Q: What does LAK give for Ba₂NaO in No. 67 (r2SCAN-relaxed structure, a < c < b) (remark: without dispersion, so weakly bound layers or chains may lie too far apart)?
A: The G/A (ballistic) across (001) is 0.142 ×10¹⁵ S/m², the G/A (ballistic) across (100) is 0.177 ×10¹⁵ S/m², the G/A (ballistic) across (010) is 0.195 ×10¹⁵ S/m², the G/A (ballistic) across (110) is 0.191 ×10¹⁵ S/m², the G/A (ballistic) across (101) is 0.179 ×10¹⁵ S/m² and the G/A (ballistic) across (011) is 0.177 ×10¹⁵ S/m².

Task: estimate the HSE06 result for Ru₂BaP₂ in No. 139 (r2SCAN lattice parameters and atomic positions).
Answer: G/A (ballistic) across (001) 0.219 ×10¹⁵ S/m², G/A (ballistic) across (100) 0.285 ×10¹⁵ S/m², G/A (ballistic) across (110) 0.278 ×10¹⁵ S/m², G/A (ballistic) across (101) 0.287 ×10¹⁵ S/m² and G/A (ballistic) across (111) 0.279 ×10¹⁵ S/m²

Q: What does HSE06 give for Ti₆Ge₅ in No. 72 (r²SCAN geometry, c < a < b setting)?
A: The G/A (ballistic) across (111) is 0.357 ×10¹⁵ S/m².

Task: estimate the r²SCAN result for CaNiGe in P4/nmm (r2SCAN structure).
Answer: G/A (ballistic) across (001) 0.337 ×10¹⁵ S/m², G/A (ballistic) across (100) 0.720 ×10¹⁵ S/m², G/A (ballistic) across (110) 0.728 ×10¹⁵ S/m², G/A (ballistic) across (101) 0.645 ×10¹⁵ S/m² and G/A (ballistic) across (111) 0.681 ×10¹⁵ S/m²

Q: What does r²SCAN + spin-orbit coupling give for Ni₄Nb₅P₄ in No. 87 (r2SCAN lattice parameters and atomic positions)?
A: The G/A (ballistic) across (001) is 0.344 ×10¹⁵ S/m², the G/A (ballistic) across (100) is 0.302 ×10¹⁵ S/m², the G/A (ballistic) across (110) is 0.307 ×10¹⁵ S/m², the G/A (ballistic) across (101) is 0.338 ×10¹⁵ S/m² and the G/A (ballistic) across (111) is 0.333 ×10¹⁵ S/m².

Task: estimate the r²SCAN + spin-orbit coupling result for CuIrB in No. 43 (r²SCAN geometry, c < a < b setting).
Answer: G/A (ballistic) across (111) 0.210 ×10¹⁵ S/m²

Q: What does r²SCAN + spin-orbit coupling give for InPd₂Lu₂ in No. 127 (r2SCAN lattice parameters and atomic positions)?
A: The G/A (ballistic) across (001) is 0.396 ×10¹⁵ S/m², the G/A (ballistic) across (100) is 0.320 ×10¹⁵ S/m², the G/A (ballistic) across (110) is 0.304 ×10¹⁵ S/m², the G/A (ballistic) across (101) is 0.420 ×10¹⁵ S/m² and the G/A (ballistic) across (111) is 0.416 ×10¹⁵ S/m².

Q: What does HSE06 give for LuB₄ in No. 127 (r2SCAN lattice parameters and atomic positions)?
A: The G/A (ballistic) across (001) is 0.346 ×10¹⁵ S/m², the G/A (ballistic) across (100) is 0.206 ×10¹⁵ S/m², the G/A (ballistic) across (110) is 0.201 ×10¹⁵ S/m², the G/A (ballistic) across (101) is 0.312 ×10¹⁵ S/m² and the G/A (ballistic) across (111) is 0.289 ×10¹⁵ S/m².

Q: What does r²SCAN give for CsCl-type HgLi (r2SCAN lattice parameters and atomic positions)?
A: The G/A (ballistic) across (001) is 0.771 ×10¹⁵ S/m², the G/A (ballistic) across (110) is 0.820 ×10¹⁵ S/m² and the G/A (ballistic) across (111) is 0.868 ×10¹⁵ S/m².

Task: estimate the GGA-PBEsol result for Chevrel-phase Mo₆LaS₈ (r2SCAN lattice parameters and atomic positions).
Answer: G/A (ballistic) across (0001) 0.224 ×10¹⁵ S/m², G/A (ballistic) across (101̄0) 0.115 ×10¹⁵ S/m², G/A (ballistic) across (112̄0) 0.114 ×10¹⁵ S/m² and G/A (ballistic) across (101̄1) 0.154 ×10¹⁵ S/m²

Task: estimate the LAK result for CuSr in No. 194 (r2SCAN lattice parameters and atomic positions) (remark: without dispersion, so weakly bound layers or chains may lie too far apart).
Answer: G/A (ballistic) across (0001) 0.331 ×10¹⁵ S/m², G/A (ballistic) across (101̄0) 0.366 ×10¹⁵ S/m², G/A (ballistic) across (112̄0) 0.364 ×10¹⁵ S/m² and G/A (ballistic) across (101̄1) 0.373 ×10¹⁵ S/m²

Task: estimate the GGA-PBEsol result for LaIr5 in P6/mmm (r2SCAN structure).
Answer: G/A (ballistic) across (0001) 1.13 ×10¹⁵ S/m², G/A (ballistic) across (101̄0) 0.819 ×10¹⁵ S/m², G/A (ballistic) across (112̄0) 0.840 ×10¹⁵ S/m² and G/A (ballistic) across (101̄1) 1.06 ×10¹⁵ S/m²

Q: What does LAK give for Sr7Au3 in P63mc (r2SCAN structure)?
A: The G/A (ballistic) across (0001) is 0.197 ×10¹⁵ S/m², the G/A (ballistic) across (101̄0) is 0.182 ×10¹⁵ S/m², the G/A (ballistic) across (112̄0) is 0.183 ×10¹⁵ S/m² and the G/A (ballistic) across (101̄1) is 0.192 ×10¹⁵ S/m².

Task: estimate the LAK result for GaNi₂ in No. 194 (r2SCAN lattice parameters and atomic positions) (remark: the lattice has imaginary phonons at 295 K in one or more functionals).
Answer: G/A (ballistic) across (0001) 0.457 ×10¹⁵ S/m², G/A (ballistic) across (101̄0) 0.744 ×10¹⁵ S/m², G/A (ballistic) across (112̄0) 0.720 ×10¹⁵ S/m² and G/A (ballistic) across (101̄1) 0.647 ×10¹⁵ S/m²

Q: What does r²SCAN + spin-orbit coupling give for Ni3Si in Pm-3m (remark: not checked against measurements)?
A: The G/A (ballistic) across (001) is 0.278 ×10¹⁵ S/m², the G/A (ballistic) across (110) is 0.312 ×10¹⁵ S/m², the G/A (ballistic) across (111) is 0.315 ×10¹⁵ S/m² and the average Sharvin conductance per unit area over all plane orientations is 0.306 ×10¹⁵ S/m².

Task: estimate the HSE06 result for Ti₄AlN₃ in No. 194 (r2SCAN lattice parameters and atomic positions).
Answer: G/A (ballistic) across (0001) 0.132 ×10¹⁵ S/m², G/A (ballistic) across (101̄0) 0.140 ×10¹⁵ S/m², G/A (ballistic) across (112̄0) 0.141 ×10¹⁵ S/m² and G/A (ballistic) across (101̄1) 0.141 ×10¹⁵ S/m²